Computed values

[r2SCAN+U] CaLaNiTaO6 (space group Pc): frequency of the lowest-lying optic mode at the zone centre = 78 cm⁻¹
[r2SCAN meta-GGA] Cu3Au-type ScPt3: frequency of the lowest-lying optic mode at the zone centre = 119 cm⁻¹, maximum phonon frequency ω_max at the Gamma point (no NAC) = 227 cm⁻¹
[r2SCAN+rVV10] Mg12 Tc1 Te16 Zn3 (space group I-43m, #217): frequency of the lowest-lying optic mode at the zone centre = 38 cm⁻¹
[r2SCAN+U] As7 Ba8 Cu3 Na1 O32 S1 (space group P1, #1): frequency of the lowest-lying optic mode at the zone centre = 29 cm⁻¹
[r2SCAN meta-GGA] Gd2MgHfO6 (space group Ibca): frequency of the lowest-lying optic mode at the zone centre = 76 cm⁻¹
[r2SCAN meta-GGA] C4 Hf2 N1 Nb1 Zr2 (space group C2/m, #12): frequency of the lowest-lying optic mode at the zone centre = 132 cm⁻¹, maximum phonon frequency ω_max at the Gamma point (no NAC) = 661 cm⁻¹
[r2SCAN+U] BeCo2Al6O12 (space group R-3m): frequency of the lowest-lying optic mode at the zone centre = 107 cm⁻¹
[r2SCAN meta-GGA] C2 Hf1 Sc3 (space group P-3m1, #164): frequency of the lowest-lying optic mode at the zone centre = 18 cm⁻¹, maximum phonon frequency ω_max at the Gamma point (no NAC) = 654 cm⁻¹